DFT results

Q: What does HSE give for the Pt3Sr2O8(20-25) surface (space group R-3m, no. 166) (terminated by Sr over 4 O, from the bulk band edges)?
A: The valence band maximum below the vacuum level is 4.97 eV.